Computed values

Calculations on potassium metaborate (R-3c, rhombohedral) (absolute temperature 300 K) with DFT (r2SCAN) yield a κph ∥ a of 1.3 W/(m K), a κL,b of 1.3 W/(m K) and a lattice thermal conductivity κl in the c direction of 0.98 W/(m K). Calculations on ZnSiP (C2/m, monoclinic) with r²SCAN+SOC (remark: The undoped crystal's own electrons and holes change the coefficient by 10 μV/K or more up to 10¹⁹ per cm³ at 300 K, up to 10²⁰ at 600 K and up to 10²⁰ at 900 K, and the second set's often at heavier doping and lower temperature too. Those values, of which some even have their sign reversed, hang on the overlap, and on giving electrons and holes the same relaxation time. r2SCAN can close a real gap. HSE06 gives these bands a gap of 0.37 eV) yield a Seebeck coefficient S of the undoped material in its most conductive direction at 300 K of 0 μV/K.